Calculations on Li5HF4 (space group R-3m, no. 166) with GGA-PBEsol yield a theoretical Eg (direct) of 5.623 eV. Calculations on C13H16Ru (space group P212121, no. 19) with r2SCAN+D3(BJ) (remark: doubtful: the cell isn't fully relaxed) yield a theoretical Eg (direct) of 3.354 eV. With LDA, we obtain for Sr2OSe (space group P4/nmm) a theoretical Eg (direct) of 2.324 eV. Calculations on LaTlS2 (space group R-3m, no. 166) with HSE06@PBE yield a theoretical Eg (direct) of 3.152 eV. In experiments on Ca3N2 (α, anti-bixbyite, Ia-3), the band gap is 1.55 eV. With N12, we obtain for calcium nitride (space group R-3c, no. 167) a theoretical Eg (direct) of 0.921 eV. With GW (G0W0@PBEsol), we obtain for ordered Ge0.5Si0.5O2 (space group Cmmm, no. 65) a theoretical Eg (direct) of 5.571 eV. With DD-PBE0, we obtain for TlCdF3 (space group Pm-3m) a theoretical Eg (direct) of 6.816 eV and a median of the optical transition energies of 10.69 eV. With HSE, we obtain for YIn3N4 (space group Pm-3m, no. 221) (on the lattice of ScIn3N4) a theoretical Eg (direct) of 1.464 eV. With DD-r2SCANH, we obtain for CaPdO3 (space group P63/mmc) a theoretical Eg (direct) of 3.715 eV. Calculations on SiSe2 (space group Ibam) (+1.5% uniaxial strain along [100]) with r2SCAN+rVV10 yield a theoretical Eg (direct) of 2.526 eV. Calculations on ordered LaYO2I1.5Br0.5 (space group I4mm, no. 107) with OFR2 yield a theoretical Eg (direct) of 3.618 eV. Calculations on ZnIn4P4Se (space group R3m) (+2.4% biaxial strain in the (0001) plane) with MS1 yield a theoretical Eg (direct) of 0.832 eV. With HSE, we obtain for Cu2CdGeSe2Te2 (space group C2, no. 5) (-1.6% biaxial strain in the (010) plane) a theoretical Eg (direct) of 0.819 eV, a ΔE vs. the undeformed cell of 3.025 meV per atom and a mean in-plane normal stress in the tension-positive convention of -1.051 GPa. Calculations on PbSn2Mg2Te5 (space group I4mm, no. 107) (+2% uniaxial strain along [110]) with TASK yield a theoretical Eg (direct) of 1.087 eV. With GGA-PBEsol, we obtain for ordered CaAl1.5Ga0.5Se4 (space group Pm, no. 6) a theoretical Eg (direct) of 2.643 eV. Calculations on O (space group Cmme) with DD-r2SCANH yield a theoretical Eg (direct) of 2.758 eV. With HSE06+D3(BJ), we obtain for CCl2F3I (space group Cmce, no. 64) (-2.4% uniaxial strain along [001]) a theoretical Eg (direct) of 3.434 eV and a hole effective mass (harmonic mean over directions) of 1.385 m_0. With TASK, we obtain for YNi2TaO6 (space group R3) (on the lattice of ScNi2TaO6) a theoretical Eg (direct) of 2.223 eV. Calculations on C7H4Br2O (space group P21, no. 4) (on the lattice of C7H4Cl2O) with HSE06+D3 yield a theoretical Eg (direct) of 3.562 eV. Calculations on Zr2Ag2ZnF14 (space group C2/m, no. 12) with HSE yield a theoretical Eg (direct) of 1.381 eV. With GW (G0W0@r2SCAN), we obtain for Pb2Zn3Se3Te2 (space group R3m, no. 160) (at 1 GPa) a theoretical Eg (direct) of 1.570 eV. With rev-vdW-DF2, we obtain for ordered Pb2Bi2Se2.5Te2.5 (space group Pm, no. 6) a theoretical Eg (direct) of 0.513 eV. With rev-vdW-DF2, we obtain for CaPS3 (space group R-3, no. 148) a theoretical Eg (direct) of 2.748 eV. With revTPSS, we obtain for InTlF6 (space group R-3) (on the lattice of BiTlF6) a theoretical Eg (direct) of 2.716 eV.